{"formula": "orthorhombic CaPdAl(010) slab", "sg": "Pbcm", "case": "terminated by a half-occupied layer of Al over Ca", "xc": "DFT-r2SCAN", "E_vac − EF [eV]": 3.54}
{"formula": "monoclinic Ba₂SrIrO₆(001) slab", "sg": "C2/m", "case": "terminated by a half-occupied layer of Sr over O, from the bulk band edges", "xc": "DFT-r2SCAN", "ionization potential [eV]": 2.33}